Within DFT-r2SCAN, Ir5Pt3 (P4/mmm) (at 5 gigapascals) is found to have a relative volume variation of -1.451 %.
PdNi2InSb (P3m1) (at 7.5 gigapascals) was studied in DFT-r2SCAN, where its relative volume variation equals -4.818 %.
Within DFT-HSE06, Sc2GaN3 (I4/mmm) (at 3 gigapascals) is found to have a relative volume variation of -1.345 %.
TiCoAgCu (P4mm) (at 6 gigapascals) was studied in DFT-r2SCAN, where its relative volume variation equals -3.735 %.
Within DFT-r2SCAN, MgS (P4_2/mnm) (at 4 gigapascals) is found to have a relative volume variation of -6.656 %.
LaAgCdSb2 (P3m1) (at 2 gigapascals) was studied in DFT-HSE06, where its relative volume variation equals -3.321 %.
Within DFT-HSE06, MgCd3S3Se (P3m1) (at 3 gigapascals) is found to have a relative volume variation of -4.702 %.
Within DFT-r2SCAN, Sn4SSeTe2 (R-3m) (at 6 gigapascals) is found to have a relative volume variation of -9.479 %.
Within DFT-r2SCAN, In3GaPSb3 (R3m) (at 1 gigapascals) is found to have a relative volume variation of -1.901 %.
Within HSE06+D3, AsAt3 (R-3) (at 6 gigapascals) is found to have a relative volume variation of -24.95 %.
Within DFT-r2SCAN, Ga5N3As2 (R3m) (at 7.5 gigapascals) is found to have a relative volume variation of -5.686 %.
Within DFT-r2SCAN, ordered Ga0.2Al0.8N (R3m) (at 8 gigapascals) is found to have a relative volume variation of -3.501 %.
Within DFT-r2SCAN, Al2NP (P3m1) (at 1.5 gigapascals) is found to have a relative volume variation of -1.189 %.
SrCa2O3 (P-3m1) (at 6 gigapascals) was studied in DFT-r2SCAN, where its relative volume variation equals -4.868 %.
Within DFT-r2SCAN, Hf6PtAl2 (P-62m) (at 4 gigapascals) is found to have a relative volume variation of -2.871 %.
Sc2InAl2N5 (R-3m) (at 4 GPa) was studied in DFT-r2SCAN, where its relative volume variation equals -1.689 %.
B3N2As (P3m1) (at 4 gigapascals) was studied in DFT-r2SCAN, where its relative volume variation equals -1.636 %.
Within DFT-r2SCAN, Ga3PSb2 (I-4m2) (at 1 gigapascals) is found to have a relative volume variation of -1.550 %.
LaYO3 (P-3m1) (at 7.5 gigapascals) was studied in DFT-r2SCAN, where its relative volume variation equals -5.096 %.
Within r2SCAN+rVV10, WTe3Se8 (R-3m) (at 3 gigapascals) is found to have a relative volume variation of -7.618 %.
Within DFT-r2SCAN, TaGe2 (P6_222) (at 15 gigapascals) is found to have a relative volume variation of -7.485 %.
Mg2SeTe (I-42d) (at 4.5 GPa) was studied in DFT-r2SCAN, where its relative volume variation equals -8.273 %.
TiPt6Pd (P4/mmm) (at 15 gigapascals) was studied in DFT-r2SCAN, where its relative volume variation equals -5.063 %.
Sb4Se3 (R-3m) (at 2 GPa) was studied in rVV10, where its relative volume variation equals -4.482 %.
Within DFT-r2SCAN, K2HgSnSe4 (I-42m) (at 4 gigapascals) is found to have a relative volume variation of -12.04 %.
Within DFT-HSE06, AgIn2AsS2 (I-4m2) (at 2 gigapascals) is found to have a relative volume variation of -3.253 %.
As4Se3 (R-3m) (at 1.5 GPa) was studied in r2SCAN+D3(BJ), where its relative volume variation equals -4.077 %.
Within DFT-r2SCAN, Tl2CdZnF6 (P4/mmm) (at 2 gigapascals) is found to have a relative volume variation of -2.484 %.
Al5P2AsN2 (I-4m2) (at 1.5 gigapascals) was studied in DFT-r2SCAN, where its relative volume variation equals -1.239 %.
Within DFT-r2SCAN, B2AsN (P-4m2) (at 4 gigapascals) is found to have a relative volume variation of -1.870 %.
Mg4RhAg (P4/mmm) (at 4.5 gigapascals) was studied in DFT-r2SCAN, where its relative volume variation equals -5.864 %.
Within DFT-r2SCAN, AlB4P3As2 (R3m) (at 3 gigapascals) is found to have a relative volume variation of -2.172 %.